Within DFT-PBEsol, BaPdO₃ (P6₃mc) is found to have a mean clamped-ion dielectric constant of 5.710 and an isotropically averaged refractive index n(λ → ∞) of 2.389.